Calculated properties

At the r²SCAN level, a (211)-oriented tetragonal YPt2Zn4 surface [P42/mnm] shows a surface energy of 1.24 J/m².
At the r²SCAN level, a (310)-oriented CuAl2-type Ta2Ni surface (nonmagnetic calculation) shows a surface energy of 3.02 J/m².
At the r2SCAN+rVV10 level, a (211)-oriented chalcopyrite LiGaTe2 surface [I-42d] shows a surface energy of 0.53 J/m².
According to r²SCAN, a (0001)-oriented rhombohedral GdSbTe3 surface [R3m] has a surface energy of 0.07 J/m².